{"formula": "C vacancy with added 3 H near the interface of SiO2 on the polar faces of 4H-SiC", "case": "3.8 Å into the 4H-SiC from interface 1, the Si face, (0001), of 4H-SiC against SiO2", "xc": "HISS", "remark": "one site in one model; one charge is only metastable; the same calculation in HSE06 missed its lab check", "E_t − E_v (+2/+1), 4H-SiC [eV]": -0.96}